- B2 nickel monoaluminide [Pm-3m, cubic], Ni_Al: RPBE (remark: not checked against measurements) one third of the trace of the isotropic elastic dipole tensor, Tr(P)/3 (positive if the defect expands the lattice) -2.5 eV
- molybdenum [Im-3m, cubic], Ti_Mo: RPBE (remark: the same calculation in PBEsol missed its lab check) one third of the trace of the isotropic elastic dipole tensor, Tr(P)/3 (positive if the defect expands the lattice) -0.1 eV